First-principles data

| crystal | space group | method | electron effective mass m* [m_e] |
|---|---|---|---|
| Cs1 F8 Hg2 Tl1 | P2/m, monoclinic | r2SCAN | 0.80 |